Simulation summary

Compound & Space group & Functional & Average DOS within approximately ±0.4 eV of the Fermi level [states/eV per atom] \\
\hline
ZrMoSi & Pnma & rSCAN & 0.439 \\